an O vacancy with added N near the interface of amorphous HfO2 on amorphous In3GaZn2O8, 0.1 Å into the amorphous HfO2 from interface 1 by HSE06 (remark: one site in one model; includes a wider rearrangement of the stack; this method missed its lab check) -> transition level above valence band of amorphous In3GaZn2O8 (+5/+4) 1.52 eV, transition level above valence band of amorphous In3GaZn2O8 (+5/+1) 1.58 eV